DFT results

- amorphous multicomponent oxide with In, Ga and Zn cations in a mole ratio of 10:1:1, In atom (with a share of the trapped electrons; neighbours O at 2.15, 2.21, 2.27, 2.36 and 2.36 Å; nearest metal In at 2.74 Å; 2.72 Å from the defect) at interstitial H (charge -1; as a hydroxyl; nearest metals Ga at 2.4 Å, In at 2.6 Å, In at 2.7 Å, In at 2.7 Å and In at 3.2 Å): DFT-r2SCAN (remark: a learned potential made the glass; metals trap two of the electrons, and in HSE06 such forms are almost never as stable as charge +1; includes a lasting rearrangement of the glass) Δns in the atomic sphere relative to the same atom without the defect 0.08
- amorphous multicomponent oxide with In, Ga and Zn cations in a mole ratio of 3:1:1, In atom (with a share of the trapped electrons; neighbours O at 2.06, 2.20, 2.27 and 2.40 Å; nearest metal Zn at 2.57 Å; 1.93 Å from the defect) at an O vacancy (charge 0; the missing O was bonded to 2 In and 2 Zn; nearest metals Zn at 1.5 Å, In at 1.9 Å, In at 2.3 Å, Zn at 2.3 Å and Zn at 3.5 Å): DFT-r2SCAN (remark: a learned potential made the glass; it may ionize in a larger cell) Δns in the atomic sphere relative to the same atom without the defect 0.14